Mo<sub>2</sub>N (space group I4<sub>1</sub>/amd), Al in solid solution, chemical potentials bounded by the elemental phases or spontaneous vacancy formation, competing compounds not considered by optB86b-vdW on r²SCAN geometries (remark: the same calculation in r2SCAN missed its lab check; the host's order may not be its lowest; the perfect host can distort, which makes this less sure; may not be converged with the cell's size; this route is in doubt) => Mo-rich equilibrium activation enthalpy of diffusion via V_Mo, with its most stable site as the zero of energy 3.05 eV, equilibrium activation energy for diffusion by the Mo vacancy mechanism, relative to its most stable site (N-rich limit) 2.80 eV